Compound; Symmetry; Case; Functional; Remark; Result
NaZrS2; R-3m; (11-20) surface, 9.1 Å film; HSE06; doubtful: it includes the strain energy of another functional's geometry; surface energy 0.67 J/m²
CaAg3Ga3; P21/m; -; SevenNet-l3i5 (machine-learned potential); without LO-TO splitting; highest zone-center phonon 189 cm⁻¹
KMgAgSe2; P2/c; -; r²SCAN; -; electron effective mass 0.38 electron masses
Pd12ScLa3; P4/mmm; -; r²SCAN; -; density of states within about 0.4 eV of the Fermi level 0.347 states/eV per atom
Pt3YP; Pm; -; GAM; -; density of states within about 0.4 eV of the Fermi level 0.512 states/eV per atom
Pt3IrGe4; Pm; neutral vacant platinum site (site 1 of 3), 32-atom cell; r2SCAN+D3(BJ)-ATM+SOC; -; density of states within about 0.4 eV of the Fermi level 0.263 states/eV per atom
In2Ag2Ba; Cmme; zirconium substitutional on barium, 1 in 6; PBEsol; doubtful: the cell's symmetry or starting geometry may have kept it from a lower structure; substitution energy 2.31 eV
Hf2NbMo3; R-3m; neutral Nb vacancy, 24-atom cell, from the pure elements; r²SCAN; -; formation energy 3.48 eV